Task: estimate the PBEsol result for a neutral Sc-site vacancy (V_Sc) in Sn3Pt2Sc3 (P31m, no. 157) (24-atom cell).
Answer: density of electronic states g(E) within roughly 0.4 eV on either side of the Fermi level 0.458 states/eV per atom

Task: estimate the r2SCAN result for RhKSe2 (R3m, no. 160).
Answer: lattice parameter a 3.838 Å and unit-cell parameter c 21.64 Å

Q: What does HSE06 give for the (100) surface of InGa3Al2P6 (C2) (5.9 Å film)?
A: The calculated VBM–CBM gap is 1.2 eV.

Q: What does r2SCAN give for a neutral Ga-on-Mg antisite (Ga_Mg) (13-fold site) in Ga2CuMg6 (P-62m, no. 189) (27-atom cell)?
A: The mean outward relaxation of the nearest neighbours around the defect is -0.029 Å and the largest displacement of a host atom is 0.053 Å.